First-principles data

Compound, Space group, Case, Functional, Result, measured
scheelite SrWO4, "I4_1/a, #88", -, r2SCAN, ε(0) 8.7, "static permittivity 8.1 (scheelite, ceramic, microwave frequency)"
Sr4PtO6, R-3c, element: Sr, "r2SCAN, harmonic", r2SCAN rms vibrational amplitude of Sr per Cartesian direction at 298 K 0.08 Å, -
parapierrotite (TlSb5S8), -, -, r2SCAN+rVV10, crystallographic density D_x 4.94 g cm⁻³; signed distance to the hull of all other phases (positive above) -1 meV/atom; cohesive energy per atom 3.27 eV per atom, density 5.07 g/cm³ (directly measured density)
K3Si3B2O10Cl, "P1, #1", -, r2SCAN, enthalpy of formation -2.72 eV per atom, -
SbOCl, "P2_1/c, #14", -, r2SCAN with independent particles and HSE06's gap, independent-particle electronic dielectric constant 4.10; Abbe number V_d 20.6; polarization anisotropy of the absorption onset 0.20 eV; absorption coefficient at 589 nm 0.00 per μm, -
PbTiTeO6, "P312, #149", -, HSE06, theoretical E_g 2.78 eV, -
chalcopyrite ZnSiAs2, I-42d, -, HSE06, theoretical E_g 1.78 eV, "band gap 1.7 eV (chalcopyrite, 298 K)"
Cs4ZrTe3Se, "P2_1/m, #11", -, r2SCAN+rVV10, crystallographic density D_x 4.48 g cm⁻³; signed distance to the hull of all other phases (positive above) -16 meV/atom; cohesive energy per atom 3.52 eV per atom, -